| formula | symmetry | system | theory | remark | result |
|---|---|---|---|---|---|
| gas-phase dissociative electron attachment e⁻ + InMe2(GeH3) → InMe(GeH3)⁻ + CH3 | - | - | ωB97M-V//ωB97X-D3(BJ) | not checked against measurements | 0 K thermochemical limit for the reaction 0.92 eV |
| a-InGaZnO4 containing one V_O (cooling rate = 270 K/ps) | - | 168-atom sample no. 2, Fermi level at the conduction band minimum, against ½O2 | r2SCAN meta-GGA | a learned potential made the glass; not checked against measurements; corrected for the glass's own relaxation | defect formation energy at the lowest-energy site, q = +2 1.87 eV |
| gaseous IrF3(OH) | - | name: trifluoro(hydroxo)iridium | ωB97X-D3(BJ) | - | length of the shortest bond between central Ir and ligand F 1.835 Å; longest Ir–F distance from the central atom to a ligand 1.850 Å; distance between the iridium and oxygen atoms 1.859 Å; F-Ir-F bond angle (min.) 90 degrees; largest ∠F–Ir–F 179 degrees; smallest F–Ir–O valence angle 89 degrees |
| thermal ALD of ruthenium films on Ru(0001) from Ru(PF3)5, with HCOOH as the second reactant | - | doses: 10 Pa for 2 s then 100 Pa for 10 s, with 5 s purges | a mean-field microkinetic model on r²SCAN+rVV10//rev-vdW-DF2 (worse than guessing on published processes) | this model missed its lab check; no growth of Ru; that may be false, as this functional puts deposition too far uphill | net areal density of Ru atoms added per cycle at 100 °C 0.00 atoms/nm²; net areal density of Ru atoms added per cycle at 200 °C 0.00 atoms/nm²; net areal density of Ru atoms added per cycle at 300 °C 0.00 atoms/nm²; net areal density of Ru atoms added per cycle at 400 °C 0.00 atoms/nm² |
| gaseous RhF3⁺ | - | doublet, cation of: rhodium trifluoride | PBE0-D3(BJ)//ωB97X-D3(BJ) | a ground state's spin is unsure | ΔE_elec (quartet − doublet) -0.08 eV |
| the gas-phase ion-pair formation e⁻ + NbO(OMe)2 → NbO(OMe)⁺ + OCH3⁻ + e⁻ | - | - | r²SCAN-D4//ωB97X-D3(BJ) | not checked against measurements | 0 K thermochemical limit for the reaction 10.27 eV |
| gas-phase ion-pair dissociation e⁻ + IrH(CO)4 → Ir(CO)4⁺ + H⁻ + e⁻ | - | - | r²SCAN-D4//ωB97X-D3(BJ) | not checked against measurements | 0 K thermochemical limit for the reaction 9.55 eV |
| gaseous PbCl3 | - | name: lead trichloride | binary-encounter-Bethe (BEB) theory on Hartree-Fock orbitals with an ωB97M-V threshold | not checked against measurements; too low, as an outer core shell is left out | total cross section for ionization by electron impact at 12 eV 0.159 Å²; total cross section for ionization by electron impact at 15 eV 1.60 Å²; total cross section for ionization by electron impact at 20 eV 4.91 Å²; total cross section for ionization by electron impact at 30 eV 9.09 Å²; total cross section for ionization by electron impact at 50 eV 12.2 Å²; total cross section for ionization by electron impact at 70 eV 12.7 Å² |
| product complex (PC) for the ligand exchange AlF3(g) + BCl3(g) → AlClF2(g) + BCl2F(g) | - | singlet | ωB97M-V//ωB97X-D3(BJ) | not checked against measurements | relative enthalpy at 298 K (vs. separated reactants) -114.9 kJ/mol |
| the reaction TiCl4(g) + 4 SiH2I2(g) → TiSi2(s) + 2 SiCl2(g) + 8 HI(g) | - | - | RPBE//rev-vdW-DF2 | this method missed its lab check, putting depositions too far uphill | electronic energy change of the reaction, ΔE 7.84 eV; ΔG_rxn (200 °C, each gas at 1 bar) 4.37 eV; ΔG_rxn (300 °C, each gas at 1 bar) 3.74 eV; ΔG_rxn (400 °C, each gas at 1 bar) 3.10 eV |
| ordered Hf0.5Zr0.5O2 | Pc | N interstitial (N_i), an ordered alloy, in its lowest form at each charge | DD-r²SCAN | the same atoms are lower as another defect; not checked against measurements | (1-/3-) charge transition level above the VBM 3.88 eV; ∂(ε(-1/-3) − E_VBM)/∂P 22 meV/GPa; d[E_C − ε(-1/-3)]/dP -8 meV/GPa |
| slab model of the orthorhombic Pca21 HfO2 (001) surface (free-standing, 6 cation layers) | - | polar axis c, with 2 HF taken up on each face per 26 Å² cell, faces named by its polarization as cut | PBEsol on r²SCAN+rVV10 geometries | not checked against measurements; the film left that phase as it relaxed, and what it became depends on the search; rough, as the bare film leaves this phase | average adsorption energy E_ads per HF molecule, referenced to the clean slab (negative if favourable) -2.034 eV |
| gas-phase DEA reaction SiH2Cl + e⁻ → SiH2⁻ + Cl | - | - | PBE0-D3(BJ)//ωB97X-D3(BJ) | not checked against measurements | 0 K thermochemical limit for the reaction 2.64 eV |
| gaseous CHFI2 | - | name: fluorodiiodomethane | ωB97X-D3(BJ) | - | zero-point vibrational energy 0.540 eV; lowest vibrational frequency in the harmonic approximation 120 1/cm; harmonic wavenumber of the highest-frequency mode 3181 1/cm |
| hafnon (hafnium orthosilicate) | - | substitutional La impurity at the Hf site (La_Hf), in its lowest form at each charge | r2SCAN meta-GGA | not checked against measurements | Ω_rel for q = -1 with E_F at the valence-band maximum 18.2 Å³; relaxation volume ΔV_rel of the -1 charge state, Fermi energy at the conduction band edge 14.3 Å³; dE_f/dε_∥ ((001) biaxial strain, tension positive, charge state -1, E_F = E_VBM) -360 meV/%; strain sensitivity of the charged-state formation energy at the VBM, q = -1, uniaxial tensile stress along [100], signed per unit tensile strain -171 meV/% |
| the gas-phase dissociation Ru(allyl)Br(CO)3 → RuBr(CO)3 + allyl | - | - | B2GP-PLYP-D3(BJ)//ωB97X-D3(BJ) | not checked against measurements | bond dissociation energy at 0 K 2.89 eV |
| amorphous Si3N4 with 4.3 NH2 and 4.3 NH per nm² | - | reaction Mo(CO)6 → MoC6O6(NH2)* (in which the surface's Si-N bond parts, with what it took from the surface in brackets) at a full inhibitor layer of butyltrihydroxysilane (bound by Si(nBu)(OH)3 + NH2* → SiC4H11O3* + NH3; 3.4 per nm²), 1.16 nm² cell, gas at 10 Pa | transition-state theory on r²SCAN+rVV10 | not checked against measurements; from a constrained structure, not a true saddle; its edge-sharing tetrahedra may be unusually reactive; one patch of a glass that a learned potential made; the final products' energy is unknown; the slab has a lower form; with estimated vibrations | log10 of the site-normalised net rate (s⁻¹) at 150 °C, parallel reactions not considered -45.8; log10 of the site-normalised net rate (s⁻¹) at 250 °C, parallel reactions not considered -37.1; log10 of the site-normalised net rate (s⁻¹) at 350 °C, parallel reactions not considered -31.2 |
| amorphous In-Ga-Zn oxide (In:Ga:Zn = 1:1:2) | - | Zn atom (bonded to 4 O; 3.87 Å from the defect) at an O vacancy holding one H (charge -1; as H on metal; the missing O was bonded to 1 In, 1 Ga and 2 Zn; nearest metals Zn at 2.0 Å, Ga at 2.0 Å, In at 2.1 Å, Zn at 2.3 Å and Zn at 3.4 Å) | r2SCAN meta-GGA | such values missed their lab check; a learned potential made the glass; it may ionize in a larger cell; metals trap two of the electrons, and in HSE06 such forms are almost never as stable as charge +1 | nuclear quadrupole coupling constant C_Q of ⁶⁷Zn 17.6 MHz; η (EFG) 0.58 |
| reaction Ir(CH2CHCHCH2)(Cp)* → Ir(CH2CHCHCH2)* + (Cp)* on Ir(111) | - | - | harmonic transition-state theory on RPBE//rev-vdW-DF2 | the saddle is mainly another motion than the bond's breaking; the reactant is unbound in this method, so this means little | log10 k_fwd (s⁻¹) at 200 °C 0.4; log10 k_fwd (s⁻¹) at 300 °C 2.6; log10 k_fwd (s⁻¹) at 400 °C 4.1 |
| acetylacetonate (acac) adlayer on Rh(111) | - | 1.57 nm² cell, acac: acetylacetonate | rev-vdW-DF2 | not checked against measurements | average formation energy per adsorbate at a coverage of 0.6 nm⁻², relative to gas-phase CH4, H2O and H2 4.07 eV; average formation energy per adsorbate at a coverage of 1.3 nm⁻², relative to gas-phase CH4, H2O and H2 4.05 eV; average formation energy per adsorbate at a coverage of 1.9 nm⁻², relative to gas-phase CH4, H2O and H2 4.09 eV; average formation energy per adsorbate at a coverage of 2.5 nm⁻², relative to gas-phase CH4, H2O and H2 4.19 eV; average formation energy per adsorbate at a coverage of 3.2 nm⁻², relative to gas-phase CH4, H2O and H2 4.45 eV; average formation energy per adsorbate at a coverage of 4.5 nm⁻², relative to gas-phase CH4, H2O and H2 5.06 eV |
| CoSi(100) slab with Co/Si termination and a CH3C adsorbate layer | - | 1.17 nm² cell | r²SCAN+rVV10//rev-vdW-DF2 | not checked against measurements; the energy of spin polarization is rev-vdW-DF2's; the slab's lower magnetic state isn't used | average formation energy per adsorbate at a coverage of 2.6 nm⁻², relative to gas-phase CH4 and H2 1.82 eV; average formation energy per adsorbate at a coverage of 4.3 nm⁻², relative to gas-phase CH4 and H2 1.97 eV |
| gaseous ReCl4 | - | - | PBE0-D3(BJ) | a ground state's spin is unsure | energy of the doublet relative to the quartet 21.0 kJ/mol |
| fcc nickel | - | Pd at a substitutional site (Pd_Ni) | DFT (PBEsol) | - | local magnetic moment on the solute atom 0.2 Bohr magnetons; change in total magnetic moment due to the defect -0.4 Bohr magnetons |
| AlN(10-10), with one NH2 on each top Al and one H on each top N | - | band of the N-H stretch of hydrogen-bonded NH bonded to three Al (one mode per cell) at the reacting site after the step N-H* + Hf(NEtMe)4 → N-Hf(NEtMe)3* + HNEtMe, 0.9 nm² cell | r²SCAN+rVV10 | noisy force constants; the product may have lower forms; rough for a hydrogen-bonded group | anharmonic frequency (Morse estimate) 3003 1/cm |